As2O9Pb2V (space group P2_1/c); r2SCAN+U; absolute value of the spin moment μS at the V site (SOC included) 0.74 μB; net spin magnetic moment including spin–orbit interaction 1.00 μB per formula unit
CaO6PuTi (space group P-31c); r²SCAN; absolute value of the spin moment μS at the Pu site (SOC included) 1.85 μB; net spin magnetic moment including spin–orbit interaction 1.81 μB per formula unit
CsPdPu2S4 (space group Cmcm); r²SCAN; absolute value of the spin moment μS at the Pd site (SOC included) 0.26 μB; absolute value of the spin moment μS at the Pu site (SOC included) 4.43 μB; absolute value of the spin moment μS at the S site (SOC included) 0.10 μB; net spin magnetic moment including spin–orbit interaction 8.89 μB per formula unit
F5PuZn (space group C2/c); r²SCAN; absolute value of the spin moment μS at the Pu site (SOC included) 4.20 μB